Simulation summary

[PBEsol] Ta2NbSi6 in C222, +2.4% biaxial strain in the (001) plane: DOS within ~0.2 eV of E_F = 0.357 states/eV per atom
[PBEsol] rhombohedral Pb₃Ge₇ (lead germanide) in R3m, keeping the Sn₃Ge₇ lattice: mean nearest-neighbour (NN) spacing = 2.518 angstrom, avg. NN distance at the Pb site (4 neighbors) = 2.636 angstrom
[MACE-MPA-0 (machine-learned potential)] hexagonal BeCrN₂ (beryllium chromium nitride) in P6₃/mmc (remark: without LO-TO splitting): maximum zone-center phonon frequency (no LO-TO splitting) = 716 1/cm
[r2SCAN] orthorhombic Mo-Pt-Ni-Al compound MoPtNiAl₃ in Amm2, +1.2% strain applied along the [100] axis: V/N = 13.9 A^3/atom
[PBE] orthorhombic Sr₂PdO₃ (strontium palladium oxide) in Immm, (100)-plane biaxial strain: -1.5%: longest O–neighbour distance in the first coordination sphere = 2.049 angstrom, (100) out-of-plane strain = 1.028 %
[WC] tetragonal KCdSb (potassium cadmium antimonide) in P4/nmm, (001)-plane biaxial strain: +1%: strain energy per atom = 1.060 meV/atom, avg. in-plane stress (+ = tension) = 0.564 GPa
[SevenNet-l3i5 (machine-learned potential)] monoclinic SiGeAs₂O in P2₁ (remark: doubtful: it relaxed to a cell whose proportions differ from the given one's by over 8%): K_0 = 19 GPa
[PBE] tetragonal Sr₂TiSnO₆ (strontium titanium tin oxide) in I4/m (remark: doubtful): directional harmonic mean hole mass ⟨1/m_h*⟩⁻¹ = 1.716 m_e